DFT results

MnC₁₈N₅H₁₆O₄ (P1̄, triclinic) (uniaxially strained by +4.5% along [001]) was studied in rVV10, where its min. optical phonon freq. at Γ (imag. as negative) equals 33.22 cm-1.
Within DFT-LDA, Cu₃Ni₅ (R3̄m, rhombohedral) is found to have an electronic density of states near the Fermi level (within about 0.2 eV) of 1.270 states/eV per atom and a maximum spin magnetic moment on a single atom of 0.330 μ_B.
Mn2Ag2AsS6 (C2/m) (C2/m order with 56% unlike pairs) was studied in GGA-PBEsol, where its volumetric mass density equals 4.788 g cm⁻³, its mean nearest-neighbor separation equals 2.326 angstrom, its unit cell dimension a equals 13.82 angstrom, its b-axis lattice constant equals 10.24 angstrom, its c equals 5.851 angstrom and its conventional unit-cell parameter β equals 96.25 °.
Ni₅Ru₃ (Cmmm, orthorhombic) was studied in DFT-LDA, where its calculated band gap E_g equals 0.00 eV.
Within HSE, Br₂CsCu (P4/nmm, tetragonal) is found to have a conduction-band effective mass of 0.27 m_e.
Within r²SCAN, CNNbZr (Pmma, orthorhombic) is found to have an electronic density of states near the Fermi level (within about 0.2 eV) of 0.214 states/eV per atom.
Within GGA-PBEsol, K₂O₇Sb₂Sr (I4/mmm, tetragonal) is found to have an E_f of -1.92 eV/atom.
Within MS-PBEl, Al₄IrLu₂Ni (Amm2, orthorhombic) ((010) plane strained biaxially by -1.5%) is found to have an electronic density of states near the Fermi level (within about 0.2 eV) of 0.531 states/eV per atom.